Simulation summary

O vacancy near the amorphous La2O3/amorphous HfO2 interface, 1.2 Å into the amorphous HfO2 from interface 2, at a site bonded to 3 Hf + 1 La
functional: HISS
remark: one site in one model; a metastable level in HSE06; the glass itself may hold the carrier; a lower structure may be missing; the same calculation in HSE06 missed its lab check
thermodynamic charge-state transition energy (+2/+1) measured from the valence band top of amorphous La2O3: 4.66 eV

extra O atom at an interstitial site near the amorphous La2O3/amorphous SiO2 interface, 3.2 Å into the amorphous La2O3 from interface 1, bonded to 4 La + 1 O at charge +2, bonded to 4 La at charge -2
functional: DFT-r2SCAN
remark: one site in one model; a metastable level in HSE06; includes a wider rearrangement of the stack; the defect moves or rebonds away from this site; not converged with the cell's size; its depth differs with its charge; the same calculation in HSE06 missed its lab check
thermodynamic charge-state transition energy (0/-1) measured from the valence band top of amorphous La2O3: 1.17 eV
thermodynamic charge-state transition energy (-1/-2) measured from the valence band top of amorphous La2O3: 0.38 eV